{"formula": "diffusion of the pair of substitutional Ru and a vacancy on Al sites along the Σ3 (111)[1-10] symmetric tilt grain boundary in CsCl-type IrAl", "xc": "GGA-PBEsol", "remark": "not checked against measurements; not relaxed in its magnetic state", "segregation energy relative to the same defect in bulk IrAl (negative = favourable) [eV]": 0.27}